{"formula": "rhombohedral MgPb₂Sn₂Se₅", "sg": "R3m", "case": "on the lattice of MgCd2Sn2Se5", "xc": "DFT-r2SCAN", "electronic density of states near the Fermi level (within about 0.2 eV) [states/eV per atom]": 0.024}
{"formula": "tetragonal CaIrN", "sg": "P4₂/mmc", "xc": "DFT-PBEsol", "remark": "without LO-TO splitting", "highest Γ-point phonon frequency [cm-1]": 865}
{"formula": "rhombohedral LaAuO₂", "sg": "R3̄m", "case": "+1.5% biaxial strain in the (0001) plane, other dimensions held", "xc": "DFT-r2SCAN", "E_strain [meV per atom]": 5.802, "average in-plane normal stress (+ tensile, − compressive) [GPa]": 3.092}
{"formula": "Sc3Au2Zn", "sg": "P4/mmm", "xc": "DFT-HSE06", "elastic modulus C33 [GPa]": 127.9, "elastic modulus C44 [GPa]": 63.31, "ν_VRH": 0.293, "isotropic aggregate V_P [km s⁻¹]": 4.348, "polycrystalline transverse sound velocity [km s⁻¹]": 2.351, "Debye temperature from elastic constants [K]": 291.3}
{"formula": "cubic Nb₆PtSn", "sg": "Pm3̄", "xc": "PET-MAD-S 1.6 (machine-learned potential)", "lowest Γ-point phonon frequency excluding acoustic modes (imaginary reported as negative) [cm-1]": 83.27}
{"formula": "lucabindiite (KAs₄O₆Cl)", "xc": "DFT-PBEsol", "lowest Γ-point phonon frequency excluding acoustic modes (imaginary reported as negative) [cm-1]": 11.66}
{"formula": "orthorhombic Zr₃Co", "sg": "Cmcm", "xc": "HSE03", "theoretical energy gap [eV]": 0.00}
{"formula": "RbLiSnCl6", "sg": "P312", "xc": "DFT-PBEsol", "lowest Γ-point phonon frequency excluding acoustic modes (imaginary reported as negative) [cm-1]": 45.61}
{"formula": "AgInSn2", "sg": "P4/mmm", "xc": "PET-OMat-S (machine-learned potential)", "elastic modulus C44 [GPa]": 21.39, "ν_VRH": 0.296, "isotropic aggregate V_P [km s⁻¹]": 3.002, "polycrystalline transverse sound velocity [km s⁻¹]": 1.617, "Debye temperature from elastic constants [K]": 184.0}
{"formula": "rhombohedral CoNbO₃", "sg": "R3̄", "xc": "SCAN+rVV10", "remark": "not the ground state; doubtful: it includes the strain energy of another functional's geometry", "heat of formation [eV atom⁻¹]": -2.24}
{"formula": "tetragonal MgLaMn₂Al", "sg": "I4̄m2", "xc": "PET-OMat-S (machine-learned potential)", "remark": "doubtful: it relaxed to a cell whose proportions differ from the given one's by over 8%", "polycrystalline shear modulus in the Voigt-Reuss-Hill approximation [GPa]": 26.76, "polycrystalline Young's modulus (Hill) [GPa]": 68.92, "elastic modulus C11 [GPa]": 81.26, "elastic modulus C12 [GPa]": 46.83, "elastic modulus C13 [GPa]": 37.33, "elastic modulus C33 [GPa]": 82.71}
{"formula": "rhombohedral BaCuZnAl", "sg": "R3m", "xc": "DFT-HSE06", "remark": "without LO-TO splitting", "highest Γ-point phonon frequency [cm-1]": 290}
{"formula": "α-GeTe", "sg": "R3m", "case": "+5.4% shear strain between [11-20] and [1-100]", "xc": "DFT-PBEsol", "lowest Γ-point phonon frequency excluding acoustic modes (imaginary reported as negative) [cm-1]": 62.22}
{"formula": "tetragonal SrNi₂In₂", "sg": "I4/mmm", "xc": "DFT-PBEsol", "mean atomic volume [Å^3/atom]": 20.3}
{"formula": "tetragonal RhAg₂Zn₄", "sg": "I4/mmm", "xc": "LAK", "electronic density of states near the Fermi level (within about 0.2 eV) [states/eV per atom]": 0.304}
{"formula": "trigonal Cd₃Zn₃S₄Te₂", "sg": "P3m1", "xc": "DFT-HSE06", "electron effective mass m* [m_e]": 0.16}
{"formula": "tetragonal HfV₃P₂", "sg": "I4mm", "case": "-0.75% biaxial strain in the (110) plane", "xc": "r²SCAN+SOC", "mean atomic volume [Å^3/atom]": 13.8}
{"formula": "cubic Ni₄SnSiO₈", "sg": "F4̄3m", "xc": "DFT-PBEsol", "electron effective mass m* [m_e]": 0.65}
{"formula": "hexagonal FePd₅", "sg": "P6̄2m", "xc": "DFT-r2SCAN", "unit cell dimension c [angstrom]": 4.468, "volumetric mass density [g cm⁻³]": 11.15}
{"formula": "Ni2Ag2Zn", "sg": "I4/mmm", "xc": "optB86b-vdW", "mean atomic volume [Å^3/atom]": 13.6}
{"formula": "cubic Cr₂Ni", "sg": "Fd3̄m", "xc": "DFT-r2SCAN", "heat of formation [eV atom⁻¹]": 0.48}
{"formula": "cubic Ba₂RuGaO₆", "sg": "Fm3̄m", "xc": "DFT-PBEsol", "remark": "not the ground state; without LO-TO splitting", "highest Γ-point phonon frequency [cm-1]": 731}
{"formula": "trigonal In₂Al₂PBi₃", "sg": "P3m1", "case": "on the lattice of In2Al2PSb3", "xc": "DFT-HSE06", "remark": "doubtful: the cell isn't fully relaxed", "theoretical energy gap [eV]": 0.00}
{"formula": "tetragonal PdCuAl₂", "sg": "P4/mmm", "xc": "DFT-PBEsol", "heat of formation [eV atom⁻¹]": -0.57}